Simulation summary

r²SCAN+SOC run on Al2PtRu3Ti2 (I-4m2, No. 119) finished: ΔE_f = -0.98 eV atom⁻¹
HSE12s run on Cs2AgF5 (P4/mmm) finished: Voigt–Reuss–Hill shear modulus = 7.86 GPa, E_Hill = 20.45 GPa, C11 = 30.46 GPa, C12 = 4.98 GPa, C13 = 9.43 GPa, C33 = 52.98 GPa
PBEsol run on Mo5Ta4 (P-3m1, No. 164) finished: min. optical phonon freq. at Γ (imag. as negative) = 110.5 cm^-1, phonon contribution to the basal-plane electrical resistivity at 300 K = 4.379 μΩ·cm, c-axis electron-phonon resistivity at 300 K = 5.616 μΩ·cm, EPC constant λ = 0.219, conduction-electron mean free path at 300 K = 18.70 nm
MACE-MPA-0+D3(BJ) (machine-learned potential) run on Bi4CaSr3K2Rb2 (Fmm2, No. 42) finished: min. optical phonon freq. at Γ (imag. as negative) = 41.47 cm^-1
LDA run on AgRbCsSb (Ama2, No. 40) finished: volume per atom = 35.5 Å³/atom
HSE06 run on HgCu2SiSTe3 (Cm, No. 8) finished: volume per atom = 25.9 Å³/atom
LDA run on BiInCdMg (Pmmm, No. 47), -1.6% strain applied along the [001] axis finished: electronic density of states near the Fermi level (within about 0.2 eV) = 0.414 states/eV per atom, avg. Fermi velocity v_F = 9.430 10⁵ m/s, strain energy per atom = 0.905 meV per atom, uniaxial stress σ (positive in tension) = -0.659 GPa
r²SCAN+D3(BJ) run on Sn2Al3RhTi3 (P-62m, No. 189), fixed Sc3RhAl3Sn2 cell finished: net magnetic moment μ = 0.32 μ_B/atom
LDA run on WSi (P213) finished: electronic density of states near the Fermi level (within about 0.2 eV) = 0.568 states/eV per atom
r²SCAN+rVV10 run on TiZr2Te6 (R-3, No. 148) finished: crystallographic density D_x = 6.177 g cm⁻³, mean distance to the closest neighbouring atom = 2.822 Å, a = 6.800 Å, c-axis length = 20.05 Å, average bond length from Zr to its 6 closest atoms = 2.890 Å
HSE06 run on CuNi2Ru (P-6m2, No. 187), biaxially strained by +0.5% in the (11-20) plane finished: volume per atom = 11.8 Å³/atom
PBEsol run on Ti2ZnGa3 (R-3m) finished: intrinsic resistivity at 300 K = 33.1 μΩ·cm